Calculated properties

## amorphous Al2O3 with 7.2 F per nm², with adsorbed WCl5, 0.90 intact molecules per nm²
r2SCAN+rVV10 results
remark: not checked against measurements; partly dissociated, with a bond stretched by over 18%; one small patch, and a learned potential made the glass; the surface is metastable, as it has a lower form; a bond of the surface opens
energy of adsorption, negative when adsorption is favorable: -2.20 eV

## atomic Cl adsorbed on Si-terminated CoSi2(111) precovered with 3.4 acac per nm², 1.49 nm² cell, acac: acetylacetonate
r2SCAN+rVV10//rev-vdW-DF2 results
remark: the same calculation in rev-vdW-DF2 missed its lab check on clean surfaces; the surface itself rearranges; the layer has a lower arrangement that the search missed
Ead (negative = bound): -5.15 eV

## SiH3CH3 adsorbed on the CO-precovered (8.6 nm⁻²), Ni/Si-terminated NiSi(111) surface, 1.16 nm² of surface per periodic cell
r2SCAN+rVV10//rev-vdW-DF2 results
remark: the same calculation in rev-vdW-DF2 missed its lab check on clean surfaces; the surface itself rearranges
Ead (negative = bound): -0.37 eV
change in adsorption energy relative to the clean surface (positive = weaker binding): 0.05 eV

## SiF4 adsorption on fluorinated rutile-phase SnO2(110) (4.7 F_t and 4.7 F_br per nm²), 0.78 intact molecules per nm²
rev-vdW-DF2//r2SCAN+rVV10 results
remark: not checked against measurements; depends on the slab's thickness
energy of adsorption, negative when adsorption is favorable: -0.24 eV